First-principles data

RPBE on r2SCAN+rVV10 geometries gives the Mo/o-ZrO$_{2}$/Mo stack in short circuit ((001)-oriented Pca2_1 film, (110)-oriented metal) (8 cation planes thick, bcc Mo strained to fit the film, abrupt single-domain model, polarization counted from cubic fluorite, with 1/2 O removed and 1/2 F added for each outermost cation at its top interface, polarized away from the top interface) (remark: not checked against measurements; includes any change in the interface's reconstruction) an energy change from the stoichiometric interface (relative to O2 and F2 at 0 K, uncorrected) of 0.28 eV per O replaced.
r2SCAN+rVV10 predicts that a shorted capacitor of polar (Pca21) ZrO2 (001) between W(110) electrodes (8 cation planes thick, bcc W strained to fit the film, abrupt single-domain model, polarization counted from cubic fluorite, with 1/2 O removed and 1/2 N added for each outermost cation at its top interface, polarized away from the top interface) (remark: not checked against measurements; includes any change in the interface's reconstruction) has an energy change from the stoichiometric interface (relative to O2 and N2 at 0 K, uncorrected) of 1.97 eV per O replaced.
r2SCAN+rVV10 gives a polar Pca2_1 Hf$_{0.5}$Zr$_{0.5}$O$_{2}$(001) slab between the Ta faces of two TaN(111) electrodes shorted together (8 cation planes thick, ordered alloy, rock-salt TaN strained to fit the film, abrupt single-domain model, polarization counted from cubic fluorite, with 1/2 O removed and 1/2 F added for each outermost cation at its top interface, polarized toward the top interface) (remark: not checked against measurements; an electrode reconstructed; an electrode reconstructed in the reference capacitor; includes any change in the interface's reconstruction) an energy change from the stoichiometric interface (relative to O2 and F2 at 0 K, uncorrected) of 0.16 eV per O replaced.